Calculated properties

1. clean Ir(111), etch step O2(g) → O (on 1 Ir) + O (on 3 Ir) (O2 breaking its O-O bond), surface unit cell of 1.02 nm²: r2SCAN+rVV10 Bader charge on the reacting Ir atom in the transition state 0.34 e